## monoclinic hafnium(IV) oxide, vacancy on the oxygen sublattice complexed with hydrogen in an interstitial position (V_O–H_i), ground-state configuration in each charge state
HSE06 hybrid DFT results
remark: not checked against measurements
lowest of the three principal elastic dipole components, charge -1, Fermi level pinned to the VBM (positive = lattice dilation): -6.0 eV
median eigenvalue of P_ij for q = -1 and E_F = E_v (positive = lattice expansion): -1.8 eV
maximum principal elastic dipole, charge -1, E_F − E_VBM = 0 (positive for expansion): 7.1 eV

## 3C-SiC (F-43m), interstitial N, in the lowest form on its migration path
r2SCAN meta-GGA results
remark: a rival form or path lies close; not checked against measurements
minimum principal component of the elastic dipole tensor for q = 0 (positive = expansive): 8.7 eV
middle principal value of the elastic dipole tensor P_ij at q = 0 (positive = expands the crystal): 12.1 eV
largest eigenvalue of the defect force-dipole tensor at charge 0 (positive when the defect expands the lattice): 28.2 eV